Calculated properties

Within DFT (r2SCAN), rhombohedral Y-Ru-Ni-Ga compound YRu2NiGa4 (R-3m, rhombohedral) (on the lattice of YCo2NiGa4) is found to have an elastic modulus C33 of 181.8 GPa, an elastic modulus C44 of 85.71 GPa, a νH of 0.330, a longitudinal wave speed cL in a polycrystal of 5.479 km s⁻¹, a transverse wave speed cT in a polycrystalline solid of 2.760 km s⁻¹ and an elastic-constant Debye temperature TD of 374.9 K.
Within MACE-MPA-0 (machine-learned potential), BaLiBi (P63/mmc) (+3.6% shear strain between [0001] and [1-100]) is found to have a strain energy of 2.911 meV atom⁻¹ and a shear stress σs of 0.775 GPa.
Within DFT (r2SCAN), monoclinic Al3Te4 (aluminum telluride) (C2/m, monoclinic) is found to have a volume per atom of 27 Å^3/atom.
Within DFT (LDA), tetragonal CsAgC2 (cesium silver carbide) (P4_2/mmc, tetragonal) (remark: doubtful: it relaxed to a cell whose proportions differ from the given one's by over 8%) is found to have a volume per atom of 27 Å^3/atom.
HgZn6Se7 (R3m) was studied in hybrid DFT (HSE06), where its calculated density equals 5.669 g/cm³, its mean NN distance equals 2.478 Å, its unit cell dimension a equals 4.071 Å, its lattice parameter c equals 70.15 Å and its average Se-site bond length (4 nearest neighbors) equals 2.499 Å.
monoclinic MgAg2SiTeSe3 (Cm, monoclinic) (Cm order with 50% unlike pairs) was studied in DFT (r2SCAN), where its energy relative to the Cm ordering with 67% unlike pairs equals 84.58 meV atom⁻¹.
Pd7Cd (Fm-3m) (-2.4% biaxial strain in the (110) plane) was studied in HISS, where its near-Fermi-level density of states (DOS, window half-width ≈ 0.2 eV) equals 0.933 states/eV per atom, its strain energy equals 12.47 meV atom⁻¹ and its half-trace of the in-plane stress tensor (compression negative) equals -5.538 GPa.
Ti4MnSe8 (C2/m) was studied in DFT-PBEsol, where its near-Fermi-level density of states (DOS, window half-width ≈ 0.4 eV) equals 0.515 states/eV per atom, its spin polarisation near the Fermi level equals -7.55 % and its max. atomic spin moment ms equals 3.322 μ_B.
tetragonal Mg-Sc-Ga compound MgScGa6 (P4/mmm, tetragonal) was studied in DFT (r2SCAN), where its volume per atom equals 17 Å^3/atom.
Within DFT (r2SCAN), hexagonal In-Bi compound InBi (P-6m2, hexagonal) (+2% uniaxial strain along [0001], other dimensions held) (remark: doubtful) is found to have a maximum first-shell bond length around indium of 3.611 Å.
CuNi (Pmma) was studied in hybrid DFT (HSE06) (remark: doubtful: a missing or small moment may come from starting with too little spin, or none), where its volume per atom equals 11 Å^3/atom.
Within BLYP+D3(BJ), orthorhombic LuInTe3 (lutetium indium telluride) (Cmc2_1, orthorhombic) is found to have a computed Eg (direct) of 0.715 eV.
trigonal Ta3NbW2C3 (tantalum niobium tungsten carbide) (P3m1, trigonal) (P3m1 order with 12% unlike pairs) was studied in hybrid DFT (HSE06), where its near-Fermi-level density of states (DOS, window half-width ≈ 0.4 eV) equals 0.279 states/eV per atom.
tetragonal AgCuAl2S4 (silver copper aluminum sulfide) (I-42m, tetragonal) (at 20 GPa) was studied in DFT-PBEsol, where its CBM effective mass equals 0.49 m_e.
rhombohedral NaBiTi2O6 (sodium bismuth titanium oxide) (R3, rhombohedral) (-2.4% biaxial strain in the (0001) plane) was studied in PET-OMAD-S (machine-learned potential), where its volume per atom equals 11 Å^3/atom.
tetragonal Co-Ni-Cu compound CoNi3Cu4 (P4mm, tetragonal) was studied in OFR2, where its volume per atom equals 11 Å^3/atom.